Computed values

1. Mg2In2O5 in P63/mmc: SCAN average electron effective mass 0.27 m_e
2. BiInF6 in P-3: r²SCAN average electron effective mass 0.84 m_e
3. orthorhombic PbH3Br in Cmc21, at p = 7.5 GPa: r²SCAN+D3(BJ) average electron effective mass 0.27 m_e
4. CdI2-type NiO2, under +1.12% shear between [11-20] and [1-100]: r²SCAN+D3(BJ) (remark: doubtful) average electron effective mass 0.79 m_e
5. rhombohedral Zn3Al2O6 in R3m: PBEsol average electron effective mass 0.28 m_e
6. triclinic C2H7N3O2 in P-1, at p = 1 GPa: rVV10 average electron effective mass 3.10 m_e
7. monoclinic CsAsH in C2/m: PBEsol (remark: doubtful) average electron effective mass 0.41 m_e
8. rhombohedral CsKInBi in R3m: HLE17 average electron effective mass 0.51 m_e
9. orthorhombic PbZrO3, (001)-plane biaxial strain: +3%: PBEsol average electron effective mass 0.36 m_e
10. rhombohedral AgF2H in R-3m, (0001)-plane biaxial strain: -1%: LDA average electron effective mass 0.54 m_e
11. triclinic WSBr2I2 in P1: rev-vdW-DF2 average electron effective mass 1.44 m_e
12. tetragonal Ag2GaAsSe4 in I-4: SCAN+rVV10 average electron effective mass 0.43 m_e